gaseous AgCl, name: silver monochloride / ωB97M-V//ωB97X-D3(BJ) (remark: not checked against measurements) / adiabatic IE: 9.85 eV / VEA: 1.31 eV / adiabatic electron affinity (AEA): 1.42 eV / first VDE of the corresponding monoanion: 1.52 eV
gaseous AlHEt2, name: diethylhydridoaluminium / r²SCAN-D4//ωB97X-D3(BJ) / adiabatic IE: 8.24 eV
gaseous GeS, name: germanium monosulfide / r²SCAN-D4//ωB97X-D3(BJ) (remark: not checked against measurements) / adiabatic IE: 9.98 eV / VEA: 0.60 eV / adiabatic electron affinity (AEA): 0.75 eV / first VDE of the corresponding monoanion: 0.82 eV
gaseous GeO2, name: germanium dioxide / PBE0-D3(BJ)//ωB97X-D3(BJ) (remark: not checked against measurements) / adiabatic IE: 11.76 eV / VEA: 1.18 eV / adiabatic electron affinity (AEA): 2.12 eV / first VDE of the corresponding monoanion: 3.07 eV
gaseous (SiCl3)2O, name: hexachlorodisiloxane / r²SCAN-D4//ωB97X-D3(BJ) / adiabatic IE: 10.57 eV
gaseous Re(OH)3, name: trihydroxorhenium / B2GP-PLYP-D3(BJ)//ωB97X-D3(BJ) (remark: not checked against measurements; a ground state's spin is unsure) / adiabatic IE: 7.53 eV
gaseous BEt, name: ethylboron / CCSD(T)//ωB97X-D3(BJ) (remark: not checked against measurements) / IE_ad (rearranged cation structure): 8.63 eV
gaseous SnH2(NHtBu), name: (tert-butylamido)dihydridotin / ωB97M-V//ωB97X-D3(BJ) (remark: not checked against measurements) / adiabatic IE: 6.55 eV